DFT results

| formula | space group | case | functional | energy change ΔE on forming the pair from isolated defects [eV] |
|---|---|---|---|---|
| B₉GeAl₂Sb₁₂ | P3m1 | mid pair | MACE-MPA-0 (machine-learned potential) | -0.246 |
| Hf₁₂As₂S₁₉Se₃ | P1 | pair in the close arrangement | r2SCAN+D3(BJ) | -1.147 |